Calculations on Cd on the Si site in 4H-SiC (No. 186) (on the 2b site with 4 C neighbours at a mean 1.89 Å) with DD-RSH-CAM yield a nearest-neighbour distance dNN of Cd (neighbour: C), charge +1 of 2.18 angstrom, a cadmium displacement from the lattice site in the +1 charge state of 0.01 angstrom, a nearest-neighbour distance dNN of Cd (neighbour: C), charge 0 of 2.11 angstrom, a cadmium displacement from the lattice site in the 0 charge state of 0.04 angstrom, a nearest-neighbour distance dNN of Cd (neighbour: C), charge -1 of 2.14 angstrom and a cadmium displacement from the lattice site in the -1 charge state of 0.04 angstrom.